| crystal | symmetry | theory | remark | result |
|---|---|---|---|---|
| (100)-oriented Rb3Nb(O2)4 surface | I-42m, no. 121 | r2SCAN | may be polar | surface energy 0.5 J/m^2 |
| intermetallic MgZr3Zn4 | I4/mmm, no. 139 | r2SCAN | - | ΔEf -0.3 eV per atom |